Calculations on HgCl (space group I4/mmm) with rev-vdW-DF2 yield an electron effective mass m* of 0.56 m_e.